DFT results

compound	space group	functional	result
PtNi2	I4/mmm	LDA	average DOS within approximately ±0.2 eV of the Fermi level 1.708 states/eV per atom; mean carrier speed at the Fermi energy 2.704 10⁵ m/s; spin polarization near E_F -69.00 %; highest spin moment of any atom 0.719 μ_B
O5 Sn1 W1	Pc, #7	PET-MAD-S 1.6 (machine-learned potential)	bulk modulus K 93 GPa